Computed values

N_O point defect close to the interface of amorphous SiO2 on amorphous InGaZnO4, 1.3 angstroms inside the InGaZnO4 (amorphous) from interface 1 | r2SCAN (remark: one site in one model; shallow levels aren't counted; includes a wider rearrangement of the stack; a lower state of another sort isn't counted; its depth differs with its charge) | stable charge state at the VBM of amorphous InGaZnO4: 5 e | stable charge state at the CBM of amorphous InGaZnO4: -1 e